1. Ca₂Rb₂Cs₃As₃ (#44): AM05 (remark: doubtful: the gap is so narrow that the bands may be inverted) directionally averaged hole effective mass (harmonic mean) 0.614 mₑ
2. Mg2TiGeO6 (R3): r2SCAN directionally averaged hole effective mass (harmonic mean) 1.622 mₑ
3. Mg3ZnS2O2 (Cmmm): mBJ directionally averaged hole effective mass (harmonic mean) 1.458 mₑ
4. MoSeTe, ultrathin sheet: LDA directionally averaged hole effective mass (harmonic mean) 0.855 mₑ
5. SnSi₂GeO₈ (#6): revTPSS directionally averaged hole effective mass (harmonic mean) 1.405 mₑ
6. 2H-WSSe (#186), ultrathin sheet, 1 layer: rev-vdW-DF2 directionally averaged hole effective mass (harmonic mean) 0.475 mₑ
7. Al₄YLa₃O₁₂ (#229): PBE (remark: doubtful) directionally averaged hole effective mass (harmonic mean) 0.877 mₑ
8. Si₃CO₈ (#5): PBEsol directionally averaged hole effective mass (harmonic mean) 2.240 mₑ, GH 49.63 GPa, polycrystalline Young's modulus (Hill) 99.05 GPa, max. Γ phonon freq. (computed cell) 1172 1/cm, SiO₂–CO₂ mixing energy (P41212 endmembers as reference) 33.48 meV atom⁻¹, Poisson's ratio from the Hill-averaged bulk and shear moduli -0.002